Simulation summary

Calculations on an O atom (neighbours Ga at 1.88 Å (which has 5 O), Zn at 2.10 Å (5 O), In at 2.14 Å (5 O), In at 2.35 Å (5 O); 2.62 Å from the defect) at an O vacancy (charge 0; the missing O was bonded to 3 In and 1 Zn; nearest metals Zn at 1.6 Å, In at 2.0 Å, In at 2.3 Å, In at 2.5 Å and Zn at 3.0 Å) in amorphous InGaZnO4 (1 eV broadening, energy scale calibrated to ZnO's measured peak) with r²SCAN with a full core hole (remark: such values missed their lab check; a learned potential made the glass) yield an onset of the O K-edge absorption (where the cross-section reaches 0.25 Mb) of 531.33 eV, a centroid of the O K-edge absorption (over 528 to 548 eV) of 538.61 eV, a peak energy of the O K-edge absorption (1st of 3 peaks) of 534.6 eV, a peak energy of the O K-edge absorption (2nd of 3 peaks) of 540.4 eV and a peak energy of the O K-edge absorption (3rd of 3 peaks) of 545.1 eV.

Calculations on an O atom (of a hydroxyl; neighbours Ga at 1.99 Å (which has 4 O), In at 2.24 Å (6 O), In at 2.25 Å (6 O); H at 0.988 Å; 0.99 Å from the defect) at interstitial H (charge +1; as a hydroxyl; nearest metals In at 2.6 Å, Ga at 2.6 Å, In at 2.7 Å, Ga at 2.7 Å and Ga at 3.0 Å) in a-In–Ga–Zn–O with cation ratio In:Ga:Zn = 2:2:1 (broadened by 1 eV, energy scale aligned to the experimental peak of ZnO) with r²SCAN with half a core hole (remark: such values missed their lab check; a learned potential made the glass) yield an onset of the O K-edge absorption (where the cross-section reaches 0.25 Mb) of 534.12 eV, a centroid of the O K-edge absorption (over 528 to 548 eV) of 540.17 eV, a peak energy of the O K-edge absorption (1st of 3 peaks) of 535.7 eV, a peak energy of the O K-edge absorption (2nd of 3 peaks) of 539.8 eV and a peak energy of the O K-edge absorption (3rd of 3 peaks) of 541.2 eV.

Calculations on an O atom (neighbours Zn at 1.94 Å (which has 4 O), Zn at 2.02 Å (5 O), Zn at 2.03 Å (4 O), Zn at 2.07 Å (4 O)) in amorphous indium zinc oxide with an atomic In:Zn ratio of 1:3 (pristine structure from quench run 2, 1 eV line broadening, absolute energy scale set by the measured peak of ZnO) with LAK with a full core hole on r²SCAN geometries (remark: such values missed their lab check; a learned potential made the glass) yield an onset of the O K-edge absorption (where the cross-section reaches 0.25 Mb) of 532.05 eV, a centroid of the O K-edge absorption (over 528 to 548 eV) of 538.53 eV, a peak energy of the O K-edge absorption (1st of 3 peaks) of 533.9 eV, a peak energy of the O K-edge absorption (2nd of 3 peaks) of 542.3 eV and a peak energy of the O K-edge absorption (3rd of 3 peaks) of 546.9 eV.

With r²SCAN with half a core hole, we obtain for an O atom (of a hydroxyl; neighbours In at 2.07 Å (which has 4 O), In at 2.18 Å (5 O); H at 0.981 Å; 0.98 Å from the defect) at interstitial H (charge +1; as a hydroxyl; nearest metals In at 2.6 Å, In at 2.7 Å, Ga at 2.8 Å, In at 2.8 Å and Ga at 2.9 Å) in amorphous In-Ga oxide (In:Ga = 1:1) (1 eV broadening, energy scale calibrated to ZnO's measured peak) (remark: such values missed their lab check; a learned potential made the glass) an onset of the O K-edge absorption (where the cross-section reaches 0.25 Mb) of 532.71 eV, a centroid of the O K-edge absorption (over 528 to 548 eV) of 540.02 eV, a peak energy of the O K-edge absorption (1st of 2 peaks) of 534.1 eV and a peak energy of the O K-edge absorption (2nd of 2 peaks) of 539.7 eV.

Calculations on an O atom (of a hydroxyl; neighbours Zn at 2.00 Å (which has 4 O), In at 2.13 Å (6 O), In at 2.22 Å (6 O); H at 1.026 Å; 1.03 Å from the defect) at interstitial H (charge +1; as a hydroxyl; nearest metals Zn at 2.2 Å, Zn at 2.6 Å, In at 2.6 Å, In at 2.7 Å and In at 2.8 Å) in a-In–Ga–Zn–O with cation ratio In:Ga:Zn = 4:2:3 (broadened by 1 eV, energy scale aligned to the experimental peak of ZnO) with r²SCAN with half a core hole (remark: such values missed their lab check; a learned potential made the glass) yield an onset of the O K-edge absorption (where the cross-section reaches 0.25 Mb) of 533.57 eV, a centroid of the O K-edge absorption (over 528 to 548 eV) of 540.32 eV, a peak energy of the O K-edge absorption (1st of 2 peaks) of 536.8 eV and a peak energy of the O K-edge absorption (2nd of 2 peaks) of 541.6 eV.

Calculations on an O atom (neighbours Ga at 1.92 Å (which has 4 O), In at 2.07 Å (5 O), In at 2.24 Å (6 O)) in amorphous indium gallium oxide with an atomic In:Ga ratio of 3:1 (pristine structure from quench run 3, 1 eV line broadening, absolute energy scale set by the measured peak of ZnO) with r²SCAN with a full core hole (remark: such values missed their lab check; a learned potential made the glass) yield an onset of the O K-edge absorption (where the cross-section reaches 0.25 Mb) of 531.61 eV, a centroid of the O K-edge absorption (over 528 to 548 eV) of 537.95 eV, a peak energy of the O K-edge absorption (1st of 2 peaks) of 533.3 eV and a peak energy of the O K-edge absorption (2nd of 2 peaks) of 535.3 eV.

With r²SCAN with a full core hole, we obtain for an O atom (neighbours Ga at 1.82 Å (which has 4 O), Zn at 1.94 Å (4 O), Zn at 1.98 Å (4 O); 2.89 Å from the defect) at an O vacancy (charge +2; the missing O was bonded to 3 Ga; nearest metals Ga at 2.3 Å, Ga at 2.6 Å, Ga at 2.8 Å, Ga at 2.8 Å and Zn at 2.9 Å) in amorphous In-Ga-Zn oxide (In:Ga:Zn = 1:3:2) (1 eV broadening, energy scale calibrated to ZnO's measured peak) (remark: such values missed their lab check; a learned potential made the glass) an onset of the O K-edge absorption (where the cross-section reaches 0.25 Mb) of 532.21 eV, a centroid of the O K-edge absorption (over 528 to 548 eV) of 538.54 eV, a peak energy of the O K-edge absorption (1st of 2 peaks) of 534.6 eV and a peak energy of the O K-edge absorption (2nd of 2 peaks) of 545.1 eV.

Calculations on an O atom (neighbours Zn at 1.95 Å (which has 4 O), Zn at 2.04 Å (4 O), In at 2.05 Å (5 O), In at 2.14 Å (6 O)) in a-In–Ga–Zn–O with cation ratio In:Ga:Zn = 1:1:2 (pristine structure from quench run 1, 1 eV line broadening, absolute energy scale set by the measured peak of ZnO) with LAK with a full core hole on r²SCAN geometries (remark: such values missed their lab check; a learned potential made the glass) yield an onset of the O K-edge absorption (where the cross-section reaches 0.25 Mb) of 531.51 eV, a centroid of the O K-edge absorption (over 528 to 548 eV) of 538.83 eV, a peak energy of the O K-edge absorption (1st of 3 peaks) of 534.0 eV, a peak energy of the O K-edge absorption (2nd of 3 peaks) of 541.2 eV and a peak energy of the O K-edge absorption (3rd of 3 peaks) of 546.2 eV.